Rb2ZrBr5Cl (I4mm); MS1; mixing energy relative to Rb2ZrBr6 and Rb2ZrCl6 in the Fm-3m structure: 1.450 meV per atom